r²SCAN predicts that the Y–N complex (Y_{Hf}–N_{O}) in monoclinic HfO₂ (P2₁/c) (remark: the host may rearrange around N_O–Y_Hf(+2); the host may rearrange around N_O(+3)) has an association energy (> 0 is attractive) for (N_{O}–Y_{Hf})•• from N_{O}••• + Y_{Hf}′ of 0.98 eV.